DFT results

## AlN, $\mathrm{Cr_{Al}}$, charge 0, spin 3/2, about Cs symmetry, nucleus: Al with 4 N at 1.85 to 1.90 Å, 3.15 Å from the atom with the most spin, mean of 2 alike
r²SCAN on HSE06 geometries results
²⁷Al quadrupolar coupling constant: 1.92 MHz
atomic spin population (Voronoi partitioning): 0.015 electrons

## gas-phase Si₂H₆ activation by IrCl₃ through oxidative addition to yield Ir(SiH₃)₂Cl₃
ωB97M-V//ωB97X-D3(BJ) results
remark: this method missed its lab check on activation energies; strong spin-orbit coupling is left out
enthalpy barrier at 298 K with respect to the free reactants on the triplet potential energy surface: -117.9 kJ mol⁻¹

## amorphous multicomponent oxide with In, Ga and Zn cations in a mole ratio of 2:3:1, O atom (bonded to 2 In and 1 Ga; 2.67 Å from the defect) at an O vacancy (charge +2; the missing O was bonded to 4 In; nearest metals In at 2.2 Å, In at 2.4 Å, In at 2.6 Å, Ga at 2.7 Å and In at 2.8 Å)
LAK on r²SCAN geometries results
remark: such values missed their lab check; a learned potential made the glass
NQCC C_Q for ¹⁷O: 5.21 MHz

## RhCl₂ adsorbed on the mixed aluminum/rhodium-terminated (110) face of RhAl already covered with 7.9 CH species per square nanometer, 1.01 nm² cell
RPBE//rev-vdW-DF2 results
remark: the same calculation in rev-vdW-DF2 missed its lab check on clean surfaces; the surface itself rearranges; the search may have missed a lower arrangement of the layer
formation energy relative to Rh(s), HCl(g) and H$_2$(g): -2.31 eV
ΔΔE_ads vs. clean surface (positive = weaker binding): -1.35 eV